Compound	System	Method	Remark	Axial ¹⁹³Ir hyperfine coupling b (A∥ = a + 2b) [MHz]
cubic GaAs	Ir interstitial (Ir_i), charge +2, spin 1/2, about Cs symmetry, nucleus: Ir with 4 As at 2.42 to 2.46 Å and 1 Ga at 2.43 Å, part of the defect and with the most spin	PBEsol on HSE06 geometries	transition-metal guests' couplings missed their lab check; the orbital term is left out, and may be large; the isotropic part lacks core polarization	15.1